DFT results

Calculations on K₂O₆BrCl (Cm, #8) with SevenNet-l3i5 (machine-learned potential) yield a cell volume per atom of 18.1 Å3/atom. Calculations on rock-salt ScN (Fm-3m) with PET-MAD-S 1.6 (machine-learned potential) yield a Hill shear modulus of 171.6 GPa, a Young's modulus (Voigt–Reuss–Hill average) of 401.7 GPa, an elastic modulus C11 of 425.9 GPa, an elastic modulus C12 of 91.62 GPa, an elastic modulus C44 of 174.7 GPa and a ν_H of 0.170.